DFT results

Crystal  Space group  Case  Functional  Remark  Defect formation energy [eV]
Mo1 Se4 Ta1  P-6m2  V_{Se}⁰ (next to 3 Ta), 24-atom cell, from the pure elements  PET-OMAD-S (machine-learned potential)  doubtful: it includes the strain energy of another functional's geometry  2.83
Al2 C1 Hf4 N1  P-3m1  V_{Hf}⁰ (next to 3 N), 32-atom cell, from the pure elements  SevenNet-l3i5 (machine-learned potential)  -  3.06
rocksalt LiCl  -  V_{Cl}⁰, 54-atom cell, Li-rich  vdW-DF  -  1.01
Al2 Ga2 Sr1  Imm2  Gaᵢ⁰, 25-atom cell, from the pure elements  PET-OMAD-S (machine-learned potential)  -  1.81
CsB3C5  Amm2  neutral B vacancy (next to 2 B and 1 C), 36-atom cell, from the pure elements  SevenNet-0 (machine-learned potential)  doubtful: it relaxed to a cell whose proportions differ from the given one's by over 8%  1.30
Al1 As3 Ga5 P3  Pm  V_{As}⁰ (site 2 of 3), 24-atom cell, from the pure elements  DFT-PBE  -  3.12
h-BN-type MgO  -  Mgᵢ⁰, 32-atom cell, Mg-rich  DFT-PBEsol  doubtful: it includes the strain energy of another functional's geometry  5.36
B2 RuSi  -  Si_{Ru}⁰, 32-atom cell, Si-rich  MACE-MPA-0 (machine-learned potential)  -  2.59
alpha-quartz SiO₂  -  V_{O}⁰, 27-atom cell, O-rich  r2SCAN+D3(BJ)-ATM  doubtful: it includes the strain energy of another functional's geometry  5.92
CdH2O2  P-3m1  neutral H vacancy, 30-atom cell, from the pure elements  DFT (LDA)  doubtful: it includes the strain energy of another functional's geometry  3.09
cubic BaSnO₃  -  Snᵢ⁰, 35-atom cell, from the pure elements  PBEsol+D3(BJ)  doubtful: it includes the strain energy of another functional's geometry  7.96
MgHgZn3S5  Cm  neutral S vacancy (next to 3 Hg and 1 Zn), 30-atom cell, from the pure elements  DFT-PBEsol  -  0.95
2H-MoTe₂  -  V_{Mo}⁰, 24-atom cell, Mo-rich  PET-OMAD-S (machine-learned potential)  doubtful: it includes the strain energy of another functional's geometry  2.73
Mg5 O7 Zn2  C2/m  V_{O}⁰ (next to 5 Mg and 1 Zn), 56-atom cell, from the pure elements  r2SCAN+D3(BJ)-ATM  -  6.62
Hf1 S3 Se1 Zr1  P3m1  Oᵢ⁰, 24-atom cell, from the pure elements  PBE+D3(BJ)  -  -1.29
Al1 As2 Ga1  P3m1  V_{As}⁰ (next to 1 Al and 3 Ga), under +2.4% of biaxial strain in the (0001) plane, 32-atom cell, from the pure elements  PBEsol+D3  doubtful: it includes the strain energy of another functional's geometry  3.47
ScSi2TaO8  I-4m2  neutral O vacancy (site 1 of 2), 36-atom cell, from the pure elements  MACE-MPA-0 (machine-learned potential)  -  5.65
half-Heusler LaPtBi  F-43m  Biᵢ⁰, 24-atom cell, from the pure elements  r2SCAN+rVV10  doubtful: it includes the strain energy of another functional's geometry  2.88
Ag6 In1 Sn1  P4/mmm  V_{In}⁰, 32-atom cell, from the pure elements  DFT-r2SCAN  doubtful: it includes the strain energy of another functional's geometry  0.71
Hf1 O4 Zr1  P-4m2  Zrᵢ⁰, 24-atom cell, from the pure elements  PET-OMat-S (machine-learned potential)  -  3.86
HfWN2  P-6m2  neutral B interstitial, 32-atom cell, from the pure elements  DFT-PBE  -  1.08
Ge2Si3  R3m  neutral Si vacancy (site 5 of 6), 40-atom cell, Si-rich  DFT-PBEsol  doubtful: it includes the strain energy of another functional's geometry  2.47
CoBi  P63/mmc  neutral Bi vacancy, 32-atom cell, Co-rich  DFT-r2SCAN  -  3.47
Al1 As2 Ga3 Sb2  Pmm2  V_{Ga}⁰ (site 2 of 3), 32-atom cell, from the pure elements  PBEsol+D3  doubtful: it includes the strain energy of another functional's geometry  2.75
Al1 N2 Sc1  P3m1  V_{N}⁰ (next to 3 Al and 1 Sc), 36-atom cell, from the pure elements  BLYP  doubtful: it includes the strain energy of another functional's geometry  4.81
Ta1 Te4 W1  P-6m2  V_{W}⁰, 24-atom cell, from the pure elements  DFT-PBE  doubtful: it includes the strain energy of another functional's geometry  2.04
Ir2 Zn11  I-43m  V_{Ir}⁰, 26-atom cell, Ir-rich  DFT-PBEsol  doubtful  1.68
Cd5HgS6  P3m1  neutral Hg-on-Cd antisite (site 4 of 5), 36-atom cell, from the pure elements  PET-MAD-S 1.6 (machine-learned potential)  -  1.23
Ga5AlN5P  R3  neutral N vacancy (site 1 of 3), 24-atom cell, from the pure elements  DFT (LDA)  doubtful: it includes the strain energy of another functional's geometry  3.50
Ge3 N4  I-43d  V_{N}⁰, 28-atom cell, Ge-rich  rSCAN  doubtful: it includes the strain energy of another functional's geometry  2.82
VMoN2  P63/mmc  neutral V-on-Mo antisite, 32-atom cell, from the pure elements  DFT-PBE  -  -1.22
CuPt-ordered In₂PAs  R3m  Hᵢ⁰, 28-atom cell, from the pure elements  PBEsol+D3(BJ)  doubtful: it includes the strain energy of another functional's geometry  0.97